formula & system & method & remark & result \\
\hline
molybdenum vacancy near the interface of amorphous HfO₂ on monolayer MoS₂ & distance 3.0 Å from interface 1 into the MoS₂ monolayer, site bonded to 6 S atoms & r2SCAN+rVV10 & one site in one model; a metastable level in HSE06; includes a wider rearrangement of the stack; the carrier is trapped on other atoms nearby; not converged with the cell's size; the same calculation in HSE06 missed its lab check & trap energy above the valence band of 1L MoS₂, 0/-1 transition 1.20 eV \\
H interstitial in amorphous In-Ga-Zn-O (In:Ga:Zn = 5:1:6) & simulation cell of 162 atoms, sample ID 6 & HISS + transition-state theory with r2SCAN prefactors & a learned potential made the glass; the activation energy is too high, to judge by measurements & Ea of defect diffusion in charge state +1, 100–400 °C 0.89 eV; log10 of the frequency factor D0 for diffusion in cm²/s, charge +1, 100–400 °C -2.2 \\
amorphous Ga-Zn oxide (Ga:Zn = 1:2) & Ga atom (with a share of the trapped electrons; neighbours O at 1.83, 1.90 and 1.91 Å; nearest metal Ga at 2.48 Å; 1.43 Å from the defect) at an O vacancy (charge 0; the missing O was bonded to 3 Ga; nearest metals Ga at 1.4 Å, Ga at 1.7 Å, Ga at 2.4 Å, Zn at 3.4 Å and Zn at 3.7 Å) & HSE06 ΔSCF on r2SCAN geometries & not checked against measurements; a learned potential made the glass; includes a lasting rearrangement of the glass & Ga 2p BE shift vs. mean Ga BE of the defect-free film -0.16 eV \\
fluorinated α-Al₂O₃ (0001) surface with an F coverage of 15.3 nm⁻² & reaction Al* + 3 F* + 3 iPrOH(g) → Al vacancy + Al(OiPr)3(g) + 3 HF(g) at a top Al atom (originally bonded to 3 O and 3 F), periodic surface cell, 1.37 nm² in area & ωB97M-V//r2SCAN+rVV10 & r2SCAN+rVV10 missed its lab check on which materials etch & ΔE_overall per atom removed 6.08 eV \\